Calculated properties

the gas-phase dissociative electron attachment e⁻ + SnCp(OH) → SnCp⁻ (rearranged) + OH was studied in B2GP-PLYP-D3(BJ)//ωB97X-D3(BJ) (remark: not checked against measurements), where its thermodynamic energy threshold E_thr at 0 K equals 3.23 eV.
the reaction CuFCl(g) + e⁻ → CuF⁺(g) + Cl(g) + 2e⁻ was studied in ωB97M-V//ωB97X-D3(BJ) (remark: not checked against measurements), where its thermodynamic energy threshold E_thr at 0 K equals 13.25 eV.
the gas-phase dissociative electron attachment e⁻ + InMeBr → InMe⁻ + Br was studied in PBE0-D3(BJ)//ωB97X-D3(BJ) (remark: not checked against measurements), where its thermodynamic energy threshold E_thr at 0 K equals 2.14 eV.
the reaction CoCl2(NH3)(g) + e⁻ → CoCl(NH3)⁺(g) + Cl(g) + 2e⁻ was studied in ωB97M-V//ωB97X-D3(BJ) (remark: not checked against measurements), where its thermodynamic energy threshold E_thr at 0 K equals 11.05 eV.
Within r²SCAN-D4//ωB97X-D3(BJ), the gas-phase ion-pair formation e⁻ + SeH(NHMe) → Se(NHMe)⁺ + H⁻ + e⁻ (remark: not checked against measurements) is found to have a thermodynamic energy threshold E_thr at 0 K of 10.11 eV.
the process SnI(g) + e⁻ → Sn(g) + I⁺(g) + 2e⁻ was studied in B2GP-PLYP-D3(BJ)//ωB97X-D3(BJ) (remark: not checked against measurements; an atom's spin-orbit lowering may be too small), where its thermodynamic energy threshold E_thr at 0 K equals 13.09 eV.
Within ωB97M-V//ωB97X-D3(BJ), the gas-phase dissociative electron attachment e⁻ + Mg(O2CH)2 → Mg(O2CH)⁻ + O2CH (remark: not checked against measurements) is found to have a thermodynamic energy threshold E_thr at 0 K of 4.62 eV.
the gas-phase dissociative ionization e⁻ + LaCl3(SMe2) → LaCl2(SMe2) + Cl⁺ + 2 e⁻ was studied in r²SCAN-D4//ωB97X-D3(BJ) (remark: not checked against measurements), where its thermodynamic energy threshold E_thr at 0 K equals 18.54 eV.